Formula, Symmetry, Method, Result
Al4PN3, R3m, PET-OMat-S (machine-learned potential), single-crystal elastic constant C44 69.14 GPa; Poisson's ratio from the Hill-averaged bulk and shear moduli 0.264; Vickers hardness HV from an empirical formula 11.89 GPa; vL (polycrystal) 9.079 km s⁻¹; aggregate shear-wave velocity VS 5.143 km s⁻¹; Debye temperature (elastic) 731.4 K
B2 PdIn, -, DFT (PBE), average DOS within approximately ±0.2 eV of the Fermi level 0.386 states/eV per atom; average Fermi velocity 9.242 10⁵ m/s; Voigt–Reuss–Hill shear modulus 27.95 GPa; Young's modulus (Voigt–Reuss–Hill average) 77.46 GPa; single-crystal elastic constant C11 131.4 GPa; single-crystal elastic constant C12 104.1 GPa